DFT (r2SCAN) run on Eu2Pt2O7 (Fd-3m) finished: calculated E_gap with SO coupling = 0.00 eV
DFT (r2SCAN) run on Ca4AlP (P2/c) finished: ε″ (interband, 0.5 eV) = 6.4, ε″ (interband, 0.75 eV) = 10, ε″ (interband, 1 eV) = 18, ε″ (interband, 1.25 eV) = 20, ε″ (interband, 1.5 eV) = 16, ε″ (interband, 2 eV) = 7.7